DFT results

When CaSnZnCdO4 [Pm] is calculated with PBEsol (remark: doubtful: the cell and its end members may not have kept one structure), the enthalpy of mixing ΔH_mix from the Pmm2 end members CaSnZn2O4 and CaSnCd2O4 is -36.83 meV atom⁻¹.